First-principles data

When TiFeCoSi (titanium iron cobalt silicide) (F-43m, no. 216) (on the lattice of CrFeCoSi) is calculated with MACE-MPA-0 (machine-learned potential), the lowest optical phonon frequency at Γ (imaginary shown as negative) is 283.4 cm^-1.

We ran hybrid DFT (HSE06) on Ag2GaBS4 (I-4) and found that its average electron effective mass is 0.22 m_e.

We ran DFT (r2SCAN) on NiW3B4 (nickel tungsten boride) (Cm, no. 8) and found that its formation energy per atom is -0.3 eV/atom.

When CdCoS2 (cadmium cobalt sulfide) (P-4m2, no. 115) is calculated with hybrid DFT (HSE06) (remark: not the ground state), the average electron effective mass is 0.80 m_e.

When the Fe-Pd compound Fe7Pd (Im-3m, no. 229) is calculated with DFT-PBEsol, the computed Eg is 0.0 eV.

We ran DFT (LDA) on ordered Ta0.5Nb0.5N (Amm2, no. 38) and found that its near-Fermi-level density of states (DOS, window half-width ≈ 0.4 eV) is 0.202 states/eV per atom.

We ran DFT (LDA) on BeZn3Te4 (P-4m2) (+1.2% biaxial strain in the (100) plane) and found that its atomic volume is 26 Å^3/atom.

When Ta2WN3 (tantalum tungsten nitride) (R32, no. 155) is calculated with DFT (r2SCAN), the atomic volume is 11 Å^3/atom.

When the Au-Cu-Ag-In compound Au2CuAgIn8 (I4/mmm, no. 139) is calculated with BLYP, the near-Fermi-level density of states (DOS, window half-width ≈ 0.4 eV) is 0.397 states/eV per atom.

We ran PET-MAD-S 1.6 (machine-learned potential) on Sc5InN6 (scandium indium nitride) (P2/m, no. 10) and found that its formation energy per atom is -1.8 eV/atom.

When InGaAl3N5 (Imm2) is calculated with PET-OMat-S (machine-learned potential), the G_VRH is 99.35 GPa, the polycrystalline Young's modulus (Hill) is 249.4 GPa, the Poisson's ratio (Hill) is 0.255, the empirical Vickers hardness estimate is 15.00 GPa, the vL (polycrystal) is 8.009 km s⁻¹ and the vt (polycrystal) is 4.592 km s⁻¹.

We ran HISS on AlLaSSe (Pm, no. 6) and found that its vt (polycrystal) is 2.919 km s⁻¹ and its Debye characteristic temperature from elastic data is 336.0 K.